At the HSE06 ΔSCF on r²SCAN geometries level, the Hf–Mg complex (HfIn–MgIn) in bixbyite indium oxide (charge 0, on the In site with 6 O at 2.13 to 2.23 Å and the In site with 6 O at 2.18 Å, atom: O with 1 Hf at 2.12 Å, 2 In at 2.13 to 2.21 Å and 1 Mg at 2.20 Å, 2.1 Å from the defect) (remark: such values missed their lab check) shows an O 1s core-level shift (CLS) referenced to the ideal bulk crystal of -0.07 eV.
According to HSE06 ΔSCF on r²SCAN geometries, an O atom (neighbours Ga at 1.92 Å (which has 4 O), Zn at 2.00 Å (4 O), Zn at 2.01 Å (4 O), Zn at 2.15 Å (4 O); 3.04 Å from the defect) at an O vacancy (charge 0; the missing O was bonded to 2 Ga and 1 Zn; nearest metals Ga at 1.7 Å, Zn at 1.9 Å, Ga at 2.9 Å, Ga at 3.0 Å and Ga at 3.6 Å) in amorphous Ga-Zn-O with Ga:Zn = 1:1 (remark: not checked against measurements; a learned potential made the glass; includes a lasting rearrangement of the glass) has a ΔBE(O 1s) relative to the O mean in the defect-free film of 0.37 eV.